Computed values

Crystal & Symmetry & Case & Functional & Remark & Result \\
\hline
o-hafnium dioxide & Pca21 & Zr_Hf, charge -1, spin 1/2, about C1 symmetry, nucleus: O with 2 Hf at 2.02 to 2.07 Å and 1 Zr at 2.16 Å, 2.16 Å from the atom with the most spin & HSE06 hybrid DFT & the electron may be partly the host's own & isotropic ¹⁷O HFCC 4.14 MHz; ¹⁷O dipolar hyperfine coupling T (A∥ = a_iso + 2T) -1.84 MHz; nuclear quadrupole coupling constant of ¹⁷O 1.42 MHz; EFG asymmetry parameter η 0.30; integrated spin magnetization in the atom's Voronoi volume 0.038 electrons; net s-electron spin within the atom's projector augmented-wave sphere -0.001 electrons \\
monoclinic ZrO2 & P21/c & Ta on Zr's site next to interstitial H, charge +1, spin 1/2, about C1 symmetry, nucleus: O with 1 H at 1.92 Å, 1 Ta at 2.06 Å and 2 Zr at 2.10 to 2.17 Å, 2.06 Å from the atom with the most spin & PBEsol on HSE06 geometries & this charge is never the stable one & isotropic ¹⁷O HFCC 4.06 MHz; ¹⁷O dipolar hyperfine coupling T (A∥ = a_iso + 2T) -2.20 MHz; nuclear quadrupole coupling constant of ¹⁷O -1.57 MHz; integrated spin magnetization in the atom's Voronoi volume 0.034 electrons \\
ordered Hf0.5Zr0.5O2 & Pc & W_Hf–O_i complex, polar orthorhombic phase, Hf and Zr in alternate (001) planes, charge +1, spin 1/2, about C1 symmetry, nucleus: O with 2 Zr at 2.02 to 2.16 Å and 1 Hf at 2.09 Å, 2.48 Å from the atom with the most spin & PBEsol on HSE06 geometries & this charge is never the stable one & isotropic ¹⁷O HFCC -3.60 MHz; ¹⁷O dipolar hyperfine coupling T (A∥ = a_iso + 2T) -5.76 MHz; nuclear quadrupole coupling constant of ¹⁷O 1.72 MHz; integrated spin magnetization in the atom's Voronoi volume 0.034 electrons \\
alpha-aluminium oxide & R-3c & Ag_Al, charge -1, spin 1/2, about C1 symmetry, nucleus: O with 3 Al at 1.77 to 1.89 Å and 1 Ag at 2.10 Å, 2.1 Å from the atom with the most spin & PBEsol on HSE06 geometries & - & isotropic ¹⁷O HFCC -5.90 MHz; ¹⁷O dipolar hyperfine coupling T (A∥ = a_iso + 2T) -5.83 MHz; nuclear quadrupole coupling constant of ¹⁷O 1.87 MHz; integrated spin magnetization in the atom's Voronoi volume 0.031 electrons \\